DFT (PBEsol) run on C4 Zr5 [R-3m] finished: energy of formation = -0.9 eV per atom
BEEF-vdW run on Mo2 Rh1 V3 [P4/mmm] (remark: doubtful: it includes the strain energy of another functional's geometry) finished: energy of formation = -0.2 eV per atom
r2SCAN meta-GGA run on Co1 Fe2 Pd8 [C2/m] (remark: doubtful: it includes the strain energy of another functional's geometry) finished: energy of formation = -0.1 eV per atom
DFT (PBEsol) run on F6 Hg1 K1 Li1 Rb1 [F-43m] finished: energy of formation = -2.2 eV per atom
AM05 run on Ag3 As1 O3 [R3c] (remark: doubtful: it includes the strain energy of another functional's geometry) finished: energy of formation = -0.4 eV per atom
PET-MAD-S 1.6 (machine-learned potential) run on Ag7 Au1 Ca2 P4 [Pm] finished: energy of formation = -0.3 eV per atom
DFT-LDA run on Hf4Ta3MoNb4 [I4mm] (remark: doubtful: it includes the strain energy of another functional's geometry) finished: energy of formation = 0.1 eV per atom
SevenNet-0 (machine-learned potential) run on Fe3 Ni2 Pt4 [C2/m] finished: energy of formation = -0.2 eV per atom